Crystal & Symmetry & System & Theory & Remark & Result \\
\hline
bare TiN(100) versus amorphous SiO2 with 4.1 OH per nm² & - & initial uptake of tricarbonyl(trimethylenemethane)ruthenium after the inhibitor benzotriazole (100 Pa; a layer with a one-molecule gap in each cell wherever it stays), precursor at 10 Pa & transition-state theory on r2SCAN+rVV10 (no better than guessing on published processes) & this method missed its lab check on sticking probabilities; first steps on ideal surfaces, not a film's selectivity; one patch of a glass that a learned potential made; the limits are for a further step that takes 1 s or no time; the reference surface relaxed to a lower form; the slab has a lower form; this approach missed its lab check on selectivity; uptake on SiO2 may be too low; uptake on TiN(100) is rough & lower limit of log10 of the uptake rate on TiN(100) over that on SiO2 (250 °C) -18.3; lower limit of log10 of the uptake rate on TiN(100) over that on SiO2 (350 °C) -17.5; upper limit of log10 of the uptake rate on TiN(100) over that on SiO2 (250 °C) -16.4; upper limit of log10 of the uptake rate on TiN(100) over that on SiO2 (350 °C) -12.8 \\
gaseous IF2 & - & name: iodine difluoride & ωB97M-V without VV10//ωB97X-D3(BJ) & not checked against measurements & mean static electronic polarizability 5.59 Å³ \\
gaseous WH2Cl & - & name: chlorodihydridotungsten & ωB97M-V without VV10//ωB97X-D3(BJ) & not checked against measurements & mean static electronic polarizability 9.20 Å³ \\
dissociative electron attachment to gas-phase VO(OH)2 producing VO(OH)⁻ and OH & - & - & B2GP-PLYP-D3(BJ)//ωB97X-D3(BJ) & not checked against measurements & thermochemical threshold energy at 0 K 3.69 eV \\
H-covered Si(001)-2×1 & - & reaction Si3H8(g) + H* → Si2H5* + SiH4(g) (exchange with a surface group; the molecule's Si atom gives one of its own H atoms to the leaving group, and takes the surface's) at a surface Ge atom next to Si, in-plane supercell area 2.36 nm² & ωB97M-V//r2SCAN+rVV10 & not checked against measurements & adsorption energy before reaction (negative if bound) -0.61 eV; reaction energy (from the separated reactants to the separated products) -0.62 eV; reaction energy (from the separated reactants to the adsorbed products, before desorption) -0.90 eV; desorption energy of the gaseous product 0.28 eV \\
N2 on Si-terminated NiSi2(111) & - & - & optB88-vdW//rev-vdW-DF2 & the same calculation in rev-vdW-DF2 missed its lab check & adsorption energy (negative if bound) -0.13 eV; formation energy (against NH3(g) and H2(g)) 1.42 eV \\
diamond cubic elemental silicon & Fd-3m & complex of interstitial hydrogen and a substitutional carbon dopant (H_i–C_Si), M_tot = 0 μ_B at q = +1, M_tot = 1 μ_B at q = 0 & r2SCAN & one charge would lose its carrier to a band; such energies were too low in their lab check & vertical emission energy if radiative (electron capture at charge +1) 0.72 eV; vertical photoionization energy (hole release from charge +1) 0.06 eV \\
an isolated pair of neutral Kr and Ba atoms & - & lowest electronic state found, relative to the separate atoms & scalar-relativistic Hartree-Fock & not checked against measurements & interaction energy (3.75 Å apart) 0.242 eV; interaction energy (4 Å apart) 0.177 eV \\
CH2OH(ads) → HCHO(ads) + H(ads) on CoAl(110) with mixed Al/Co termination & - & - & rev-vdW-DF2 & - & O-H distance in the transition state (breaking bond) 1.32 Å; magnitude of the transition state's imaginary frequency (rigid slab) 1192 cm-1; net Bader charge on the adsorbate in the transition state -0.85 e; zero-point correction to the forward barrier -0.15 eV \\
low-density amorphous InGaZnO4 (4.75 g/cm³) & - & Zn atom (bonded to 4 O at 1.91 to 2.12 Å), pristine structure from quench run 6 & LAK on r2SCAN geometries & such values missed their lab check; a learned potential made the glass; the sign means little, as η is near 1 & quadrupole coupling C_Q of ⁶⁷Zn -25.7 MHz \\
gas-phase reaction Ti(OMe)3(OEt) → TiH(OMe)3 + MeCHO & - & - & transition-state theory on ωB97M-V//PBE0-D3(BJ) & not checked against measurements; the saddle lies below the separated products & log10 of the high-pressure rate constant in s⁻¹ (200 °C) -9.4; log10 of the high-pressure rate constant in s⁻¹ (300 °C) -5.4; log10 of the high-pressure rate constant in s⁻¹ (400 °C) -2.5 \\
gas-phase reaction Pt(MeCp)2 → Pt(MeCp) + MeCp & - & - & PBE0-D3(BJ) & - & shortest Pt-C distance to the leaving ligand in the reactant 2.102 Å; longest Pt-C distance to the leaving ligand in the reactant 2.774 Å; total Wiberg-Mayer bond order to the leaving ligand 1.17; Bader charge on the leaving ligand in the reactant -0.14 e; electronic dissociation energy to unrelaxed fragments 404 kJ/mol \\
Mo(NMe2)4 adsorbed on β-Si3N4(0001) with 6.0 NH2 and 6.0 NH per nm² & - & molecular adsorption, coverage 0.67 nm⁻² & RPBE-D3//r2SCAN+rVV10 & not checked against measurements & adsorption energy (negative if bound) -0.66 eV \\
initially clean Mo(110) after adsorption of 7.2 S atoms per nm² & - & 0.84 nm² slab cell & r2SCAN+rVV10 & - & number of broken back bonds in the cell 0.0 \\
CdTe (cadmium(II) telluride) & F-43m & shear displacement of 1/2[110] across the (001) slip plane, interplanar spacing 1.64 Å at the slip plane & PBEsol on r2SCAN geometries & not checked against measurements & unstable stacking fault energy (also relaxed sideways) 886 mJ/m² \\
gaseous NbI3 & - & - & PBE0-D3(BJ) & - & shortest Nb-I distance (centre to ligand) 2.614 Å; longest Nb-I distance (centre to ligand) 2.630 Å; intrinsic atomic orbital charge on the central Nb 0.75 e; Bader charge on the central Nb 1.39 e \\